With r2SCAN+U, we obtain for Ti3V2O9 in C2/c a total magnetic moment per atom of 0.0 μB/atom.
With HSE06, we obtain for a random alloy of Sr1.5Ba1.5V2O8 in R-3m a calculated bandgap of 5.3 eV.
With r2SCAN on a learned potential's paths, we obtain for B diffusion via vacancies in orthorhombic NiMo2B2 (path: the easiest that leads in all three directions) a migration energy for three-dimensional diffusion of 5.70 eV.
Calculations on substitutional O on the N site (O_N) in BiCa2SrN in P4/mmm with r2SCAN+rVV10 with HSE06 band edges yield a (0/+) thermodynamic transition level above the valence band edge of 0.82 eV and a (0/+) thermodynamic transition level below the conduction band edge of 0.01 eV.
Calculations on substitutional Al on the Hf site (Al_Hf) in HfSrSi3O9 in P-6c2 with r2SCAN with HSE06 band edges (remark: further charges may be stable) yield an unpaired electron count at charge 0 of 1 and an unpaired electron count at charge -1 of 0.00.
Calculations on migration of the Si_Y–V_Y pair in rhombohedral YOF (doubly negative) with HSE06 (remark: this method missed its lab check) yield an energy barrier for diffusion within the (0 0 1) plane of 2.83 eV.
With r2SCAN, we obtain for an isolated Ir solute atom in anti-CdI2-type Ti2O (remark: it replaces Ti) a solution energy at the solubility limit of 2.24 eV and a solute misfit volume of 3.5 Å³ per solute atom.
With r2SCAN, we obtain for a Cr2GaNaO8(110) slab in C2/m (top layer half a plane of O, then Cr, half a plane of O and 2 O) a surface energy σ of 0.6 J m-2.
Calculations on a S vacancy (V_S) in SnZnCu2SeS3 in P1 (1a site (0.34, 0.38, 0.23), most favorable growth conditions for the defect) with r2SCAN with HSE06 band edges (remark: further charges may be stable) yield a formation energy with the Fermi level at midgap of 1.26 eV.
With r2SCAN, we obtain for a neutral F vacancy in Ba2WO3F4 in Cc (site 4a at 0.0 0.15 0.38, F-rich) an unrelaxed formation energy E_f of 5.93 eV and a net magnetic moment change Δμ of 1 Bohr magnetons.
With r2SCAN, we obtain for the (010) surface of K4MgW3O12 in P-1 (ending in O over K, from the bulk band edges) an electron affinity (EA) of 0.8 eV.
With r2SCAN+rVV10 with HSE06 band edges, we obtain for substitutional In on the Cd site (In_Cd) in ZnCd2Se3 in Imm2 a (0/+) thermodynamic transition level above the valence band edge of 1.69 eV and a (0/+) thermodynamic transition level below the conduction band edge of 0.02 eV.
Calculations on an InAu2Zr2(100) slab in P4/mbm (top layer half a plane of In, then Au) with r2SCAN yield a WF of 4.5 eV.
Calculations on the (10-11) surface of CrGa in R-3m (ending in Cr over 2 Ga) with r2SCAN yield a WF of 4.4 eV.
Calculations on a GaNH3F3(100) slab in Aem2 (top layer half a plane of F, then H, from the bulk band edges) with HSE06 yield an electron affinity (EA) of 2.0 eV.
With RPA+ on HSE06's orbitals, we obtain for Hf_i diffusion in zincblende BN (doubly positive) (remark: this method missed its lab check) an E_mig for diffusion in three dimensions of 3.83 eV.
With r2SCAN+rVV10, we obtain for an YRbS2(10-14) slab in R-3m (top layer S, then RbY) a tensile surface stress τ averaged over in-plane directions of 0.6 N/m.
Calculations on substitutional La on the Sr site (La_Sr) in PdZnSr2O5 in Cmc21 (Wyckoff position 4a (0, 0.13, 0.37)) with HSE06 (remark: further charges may be stable) yield a (0/+) thermodynamic transition level above the valence band edge of 1.31 eV and a (0/+) thermodynamic transition level below the conduction band edge of 0.61 eV.
With r2SCAN with HSE06 band edges, we obtain for a Ge vacancy (V_Ge) in olivine Mg2GeO4 (under the most favorable growth conditions for the defect) (remark: further charges may be stable) a ΔE_f(q = +2) with the Fermi energy at the VBM of 2.93 eV, a ΔE_f(q = +1) with the Fermi energy at the VBM of 4.06 eV, a ΔE_f(q = 0) with the Fermi energy at the VBM of 6.33 eV, a ΔE_f(q = -1) with the Fermi energy at the VBM of 9.50 eV, a ΔE_f(q = -2) with the Fermi energy at the VBM of 12.35 eV and a ΔE_f(q = -3) with the Fermi energy at the VBM of 15.96 eV.
Calculations on a CrAsS4(31-3) slab in C2/m (top layer S (out of CrAsS4), then CrAsS3 (out of CrAsS4) and CrAsS4, from the bulk band edges) with r2SCAN+rVV10 yield an IP of 5.8 eV.
With HSE06, we obtain for Hf migration by the interstitial mechanism in ZrSiO4 in I41/amd (zircon-type, charge +4) a ΔE_m ([0 0 1] direction) of 1.28 eV.
Calculations on H in an interstitial position (H_i) in Cd2HgSeS2 in Cmc21 with HSE06 yield a (0/+) thermodynamic transition level above the valence band edge of 1.38 eV and a (0/+) thermodynamic transition level below the conduction band edge of 0.01 eV.
Calculations on Ga on Ca's site in Ca2BiGaO6 in P21/c (in equilibrium with the phases into which the crystal would decompose) with r2SCAN with HSE06 band edges (remark: further charges may be stable) yield a ΔE_f(q = +1) with the Fermi energy at the VBM of -0.33 eV and a ΔE_f(q = -1) with the Fermi energy at the VBM of 5.11 eV.
Calculations on substitutional F on the O site (F_O) in SrSn2Cl6·5H2O in C2/c (4e site (0, 0.22, 0.25), in equilibrium with the decomposition products of the host) with r2SCAN+rVV10 with HSE06 band edges yield a ΔE_f(q = +1) with the Fermi energy at the VBM of -0.18 eV and a ΔE_f(q = -1) with the Fermi energy at the VBM of 4.17 eV.